DFT results

| Formula | Space group | System | Theory | Remark | Defect formation enthalpy ΔHf [eV] |
|---|---|---|---|---|---|
| As2BaCu4 | R-3m, No. 166 | neutral As vacancy, 28-atom cell, from the pure elements | r²SCAN | doubtful: it includes the strain energy of another functional's geometry | 1.90 |